{"compound": "gaseous Pt(OH)(dmap)", "system": "name: (1-dimethylamino-2-propoxo)(hydroxo)platinum", "method": "r2SCAN-D4//ωB97X-D3(BJ)", "relative electronic energy of the triplet (singlet = 0) [eV]": 0.29}